Simulation summary

## Mo₂C [P-31m], point defect Mg_Mo, 1 in every 18 substituted
BEEF-vdW results
remark: doubtful: it includes the strain energy of another functional's geometry
energy of substitution: 0.5 eV

## Y₂ScNiCu₂Al₃ [Amm2]
DFT (PBEsol) results
DOS near EF (about ±0.4 eV): 0.725 states/eV per atom

## Cr₂S₃Se [P3m1], point defect Se_Cr[0] (next to 3 S and 3 Se), supercell size: 24 atoms, reference: pure elements
r2SCAN+rVV10 results
remark: doubtful: the cells may be in different spin or electronic states, so their differences needn't come from the stated change
energy of formation: 4.6 eV

## In₂ZrSe₃ [P2₁/m], point defect S_Se (3-fold site), 1 in every 12 substituted
HSE06 hybrid DFT results
remark: doubtful: it includes the strain energy of another functional's geometry
energy of substitution: -0.3 eV